DFT results

With r2SCAN, we obtain for Zn-doped layered hexagonal BeO (4.17% of cation sites, layers held flat) (fully relaxed Be46Zn2O48 supercell, one special quasi-random structure) (remark: not checked against measurements) a relative energy with respect to the wurtzite phase of 261.5 meV per formula unit.
With r2SCAN+rVV10, we obtain for rock salt Zn0.67Mg0.33O with La on 12.5% of the cation sites and compensating vacancies on 6.25% of the cation sites (stress-free, one quasi-random Zn23Mg16La6O48 cell) (remark: this method missed its lab check) a relative energy with respect to the wurtzite phase of 28.7 meV per formula unit.
With HSE06 on r2SCAN+rVV10 geometries, we obtain for NaCl-type Zn0.67Mg0.33O with Ga on 4.17% of cation sites, compensated by 2.08% cation-site vacancies (fully relaxed Zn29Mg16Ga2O48 supercell, one special quasi-random structure) (remark: the same calculation in r2SCAN+rVV10 missed its lab check) a relative energy with respect to the wurtzite phase of 89.2 meV per formula unit.
With PBEsol, we obtain for cubic zinc-blende GaN with 25% of the cations substituted by Be and 25% by Si (fully relaxed Ga24Be12Si12N48 supercell, one special quasi-random structure) (remark: not checked against measurements) a relative energy with respect to the wurtzite phase of -15.2 meV per formula unit.